First-principles data

Q: What does transition-state theory on rev-vdW-DF2//r²SCAN+rVV10 give for bis(ethylbenzene)molybdenum adsorbed on a full inhibitor layer of aniline (bound by aniline + OH* → C6H6N* + H2O; 4.5 per nm²), less one molecule per cell, on amorphous Al2O3 with 7.2 OH per nm² (1.11 nm² cell) (remark: not checked against measurements; one patch of a glass that a learned potential made; the slab has a lower form; with estimated vibrations)?
A: The Arrhenius activation energy E_a,des for desorption of the intact molecule, T = 250 °C is 0.67 eV, the log10 of the molecular desorption rate constant in s⁻¹ at 150 °C is 10.5, the log10 of the molecular desorption rate constant in s⁻¹ at 250 °C is 12.0 and the log10 of the molecular desorption rate constant in s⁻¹ at 350 °C is 13.0.

Task: estimate the transition-state theory on rev-vdW-DF2//r²SCAN+rVV10 result for triethylaluminium adsorbed on bare Cu(111) (0.88 nm² cell) (remark: this method missed its lab check on desorption; crowded by its periodic images).
Answer: Arrhenius activation energy E_a,des for desorption of the intact molecule, T = 250 °C 0.98 eV, log10 of the molecular desorption rate constant in s⁻¹ at 150 °C 6.7, log10 of the molecular desorption rate constant in s⁻¹ at 250 °C 9.0, log10 of the molecular desorption rate constant in s⁻¹ at 350 °C 10.5 and log10 of the molecular desorption rate constant in s⁻¹ at 450 °C 11.5

Task: estimate the transition-state theory on ωB97M-V//r²SCAN+rVV10 result for bis(cyclopentadienyl)dimethylhafnium adsorbed on a-Ta2O5 with a surface OH coverage of 4.7 per nm² (cell footprint 1.27 nm²) (remark: not checked against measurements; one patch of a glass that a learned potential made; the slab has a lower form).
Answer: Arrhenius activation energy E_a,des for desorption of the intact molecule, T = 250 °C 1.34 eV, log10 of the molecular desorption rate constant in s⁻¹ at 150 °C 2.7, log10 of the molecular desorption rate constant in s⁻¹ at 250 °C 5.8, log10 of the molecular desorption rate constant in s⁻¹ at 350 °C 7.8 and log10 of the molecular desorption rate constant in s⁻¹ at 450 °C 9.3

Task: estimate the transition-state theory on HSE06-D3(BJ)//r²SCAN+rVV10 result for diethyl disulfide adsorbed on SiOCH, modeled as methylated amorphous SiO2 with 2.8 Si-CH3 and 1.4 OH per nm² (cell footprint 1.45 nm²) (remark: not checked against measurements; one patch of a glass that a learned potential made; the slab may have a lower form).
Answer: Arrhenius activation energy E_a,des for desorption of the intact molecule, T = 250 °C 0.76 eV, log10 of the molecular desorption rate constant in s⁻¹ at 150 °C 8.0, log10 of the molecular desorption rate constant in s⁻¹ at 250 °C 9.7, log10 of the molecular desorption rate constant in s⁻¹ at 350 °C 10.9 and log10 of the molecular desorption rate constant in s⁻¹ at 450 °C 11.7